First-principles data

[PET-OMat-S (machine-learned potential)] Y2NiAl4Si2 [I4/mmm]: formation energy = -0.61 eV/atom